Calculated properties

3C-SiC (F-43m), Mg on Si's site, 3C polytype, charge +1, spin 3/2, about Td symmetry, nucleus: Si with 4 C at 1.88 to 1.89 Å, 3.58 Å from the atom with the most spin, mean of 6 alike | PBEsol on HSE06 geometries | Voronoi atomic spin population ρ: 0.000 electrons
ferroelectric orthorhombic HfO2, oxygen vacancy paired with aluminum substituting for hafnium, charge +2, spin 1/2, on the O site with 4 Hf at a mean 2.18 Å, about C1 symmetry, nucleus: Hf with 6 O at 2.00 to 2.20 Å, 3.24 Å from the atom with the most spin | PBEsol on HSE06 geometries (remark: the electron may be partly the host's own) | Voronoi atomic spin population ρ: -0.003 electrons